Compound & Space group & experiment & Theory & Remark & ΔH$_{f}$ [eV atom⁻¹] \\
\hline
V4GePN2 & P-6m2 & - & PET-OMat-S (machine-learned potential) & - & -0.8 \\
Co$_{3}$Ga$_{2}$Ge & Cmmm & - & HSE06 & - & -0.1 \\
In$_{2}$PdNi & P4/mmm & - & PET-OMat-S (machine-learned potential) & - & -0.3 \\
SrNiGe$_{3}$ & I4mm & - & HSE06 & - & -0.5 \\
In$_{3}$Ga$_{2}$Al$_{2}$N$_{7}$ & I-4m2 & - & r2SCAN & - & -0.6 \\
CdZn$_{4}$SSe$_{4}$ & I-4m2 & - & r²SCAN+D3(BJ) & doubtful: it includes the strain energy of another functional's geometry & -0.8 \\
lithium indium oxide & R-3m & - & MACE-MPA-0+D3(BJ) (machine-learned potential) & - & -1.9 \\
Ag$_{3}$Cu & P4/mmm & - & r2SCAN & - & 0.1 \\
AgAlSn & F-43m & - & r²SCAN+rVV10 & - & 0.1 \\
AlB2-type ScZn$_{2}$ & - & - & LDA & - & -0.4 \\
Y$_{2}$CuZnSb$_{2}$O$_{2}$ & P-4m2 & - & r²SCAN+rVV10 & - & -1.9 \\
niobium diboride & I4$_{1}$/amd & NbB2 (P6/mmm): formation enthalpy = -251 kJ/mol (298 K) & PBEsol & - & -0.8 \\
In3Sn & Pm-3m & - & r2SCAN & - & 0.1 \\
LiCuSi$_{4}$P$_{6}$ & Cm & - & r2SCAN & - & -0.3 \\
VSTe & P-6m2 & - & rVV10 & - & -0.5 \\
Ta3Zr2CN4 & P3m1 & - & HSE06 & doubtful: it includes the strain energy of another functional's geometry & -1.1 \\